Calculated properties

r2SCAN+rVV10 predicts that aluminum- and gadolinium-doped Pca2_1 HfO2 with the two dopants on 6.25% and 6.25% of the cation sites respectively and 3.12% of the O sites vacant for charge compensation (zero stress, one Hf28Al2Gd2O62 SQS supercell, coherent switching, oxygen moving across the cation planes, Pbcm pathway) (remark: not checked against measurements; the polar phase is strongly distorted) has a transition-state energy for polarization switching, relative to the initial polar state of 165.8 meV per formula unit, an energy difference between the reversed and initial states at fixed dopant positions of 25.3 meV per formula unit and a spontaneous polarisation along c, taken as half the switched charge of 85.2 μC cm⁻².